DFT results

- Al$_5$InSb$_6$ [Pm], neutral vacancy on the Sb sublattice (site 5 of 6), 24 atoms per supercell: HSE03 (remark: doubtful) net μ$_{spin}$ per cell 0.000 μ_B, maximum local spin moment 0.000 μ_B
- MoNb$_2$O$_8$ [P1], Sn incorporated on the Nb sublattice (site 2 of 2), substitution level 1/6: r²SCAN net μ$_{spin}$ per cell 1 μ_B, maximum local spin moment 0.821 μ_B
- CaSiF₆ [R3̄], neutral Si vacancy, 32-atom host supercell: GGA-PBEsol net μ$_{spin}$ per cell 4 μ_B, maximum local spin moment 0.641 μ_B
- Zn$_5$Cd$_2$S$_7$ [R3m], neutral interstitial H, 42 atoms per supercell: GGA-PBEsol (remark: doubtful: the moment doesn't fit the electron count, so bands are partly filled on this k-mesh) net μ$_{spin}$ per cell 0.875 μ_B, maximum local spin moment 0.130 μ_B
- FeTlNa$_2$O$_4$ [P2/m], Sn incorporated on the Tl sublattice, substitution level 1/4: optPBE-vdW (remark: doubtful) net μ$_{spin}$ per cell 0.001 μ_B, maximum local spin moment 3.829 μ_B
- minium (red lead), Fe incorporated on the Pb sublattice (3-fold site), substitution level 1/12: r²SCAN net μ$_{spin}$ per cell 4 μ_B, maximum local spin moment 3.337 μ_B
- VSr$_3$Si$_2$O$_8$ [P$\bar{3}$m1], neutral vacancy on the Sr sublattice (23-fold site), 42 atoms per supercell: r²SCAN net μ$_{spin}$ per cell 7 μ_B
- Al$_3$In$_4$P$_7$ [R3m], neutral vacancy on the In sublattice (site 4 of 4), 42 atoms per supercell: r2SCAN+D4 (remark: doubtful) net μ$_{spin}$ per cell 1 μ_B